| crystal | case | functional | Sc-N Wiberg bond order (bond to the leaving group) | intrinsic atomic orbital charge on the central Sc [e] | intrinsic atomic orbital charge on the leaving N [e] | Sc-F Wiberg bond order (forming bond) |
|---|---|---|---|---|---|---|
| first transition state for Sc–N bond cleavage in ScCl2(H2O)-NHSc(OH)2(H2O) (ScN cluster model) by HF in water | 3 further explicit waters, etchant at 1 mol/L, a path on which the metal first binds the new group; at this point: Sc-F forms | ωB97M-V/SMD//B3LYP-D4 | 0.46 | 1.17 | -1.00 | 0.09 |